Computed values

Q: What does r2SCAN give for diffusion of the substitutional P–Al-vacancy pair along the Σ3 (112)[1$\bar{1}$0] STGB of CsCl-type IrAl (remark: not checked against measurements)?
A: The segregation energy relative to the same defect in bulk IrAl (negative = favourable) is -1.11 eV.